Simulation summary

unsupported 6-cation-layer Hf₀.₅Zr₀.₅O₂ (001) slab cleaved from the monoclinic P21/c phase, Hf and Zr on alternating planes, 2×1 lateral cell, bare faces, 2 Lu_Hf + 1 V_O in each 53 Å² cell, dopants in the outermost cation plane of the face that had the lower vacuum level prior to doping by PBEsol on r²SCAN+rVV10 geometries (remark: not checked against measurements) → Lu solution energy with bixbyite Lu₂O₃ as source and monoclinic HfO₂ as sink -0.073 eV per Lu, vacuum-level offset relative to its undoped value (high-E_vac face minus low-E_vac face, labelled prior to doping) 0.41 eV